Calculated properties

| Formula | Space group | Case | Method | Remark | HSE06-calculated migration energy E_m of Cu_i along the easiest route [eV] |
|---|---|---|---|---|---|
| Mg3Mn2O6 | #12 | ion: Cu, by: interstitial, directions: 1 | a search for hops corrected in HSE06 (with a learned potential, which alone relaxed some or all structures) | - | 1.89 |
| Ca9Y2O12 | #164 | ion: Cu, by: interstitial, directions: 1 | HSE06 (on a learned potential's structures, which DFT didn't relax again where its forces were small, with any size correction from that potential's own relaxations, and in HSE06's lattice) | here with no correction for the supercell's size | 3.30 |
| AcBiAl2O6 | #44 | - | HSE06 (on a learned potential's structures, which DFT didn't relax again where its forces were small, with any size correction from that potential's own relaxations, and in HSE06's lattice) | here with no correction for the supercell's size | 2.57 |
| rhombohedral BiAlO3 | #161 | ion: Cu, by: interstitial, directions: 1 | a search for hops corrected in HSE06 (with a learned potential, which alone relaxed some or all structures) | - | 1.32 |
| ThZrO4 | #4 | ion: Cu, by: interstitial, directions: 1 | a search for hops corrected in HSE06 (with a learned potential, which alone relaxed some or all structures) | - | 0.91 |
| 3C-SiC | F-43m | ion: Cu, by: interstitial, directions: 1 | HSE06 (on a learned potential's structures, which DFT didn't relax again where its forces were small, with any size correction from that potential's own relaxations, and in HSE06's lattice) | - | 1.62 |
| BiMg2ScO6 | #146 | ion: Cu, by: interstitial, directions: 1 | HSE06 (on a learned potential's structures, which DFT didn't relax again where its forces were small, with any size correction from that potential's own relaxations, and in HSE06's lattice) | here with no correction for the supercell's size | 1.21 |
| Nd5Al3Ti3O18 | C2/m | ion: Cu, by: interstitial, directions: 1 | HSE06 (on a learned potential's structures, which DFT didn't relax again where its forces were small, with any size correction from that potential's own relaxations, and in HSE06's lattice) | - | 5.12 |